| Crystal | Space group | Method | ΔH$_{f}$ [eV per atom] |
|---|---|---|---|
| Al$_{2}$NiTi$_{3}$ZrHf$_{2}$ | Pm, No. 6 | SevenNet-0 (machine-learned potential) | -0.3 |